Within PBEsol, Sc$_2$NiTl (space group P4/mmm) is found to have an elastic constant C13 of 71.09 GPa, an elastic constant C33 of 121.9 GPa, an elastic constant C44 of 48.11 GPa, a Poisson's ratio (Hill average) of 0.296, a longitudinal speed of sound in a polycrystal of 4.363 km/s and a transverse speed of sound in a polycrystal of 2.348 km/s.

LaHBrI (space group P6$_3$mc) was studied in rVV10, where its elastic constant C13 equals 10.85 GPa, its elastic constant C33 equals 32.53 GPa, its elastic constant C44 equals 8.44 GPa and its Poisson's ratio (Hill average) equals 0.255.

Within rVV10, InGeS$_3$ (space group P-31m) is found to have an elastic constant C13 of 27.49 GPa, an elastic constant C33 of 60.76 GPa, an elastic constant C44 of 21.68 GPa, a Poisson's ratio (Hill average) of 0.276, a longitudinal speed of sound in a polycrystal of 4.510 km/s and a transverse speed of sound in a polycrystal of 2.508 km/s.

WNi$_2$Ag (space group P4/mmm) was studied in PBEsol, where its elastic constant C13 equals 162.0 GPa, its elastic constant C33 equals 247.9 GPa, its elastic constant C44 equals 105.6 GPa, its Drude plasma energy (mean over directions) equals 5.722 eV, its Drude plasma energy (in the basal plane) equals 5.958 eV and its Drude plasma energy (along c) equals 5.219 eV.